- EI fragmentation Te(OH)2 + e⁻ → [OH]⁺ + Te(OH) + 2e⁻ (gas phase): CCSD(T)//ωB97X-D3(BJ) (remark: not checked against measurements) thermochemical threshold E_th(0 K) 15.83 eV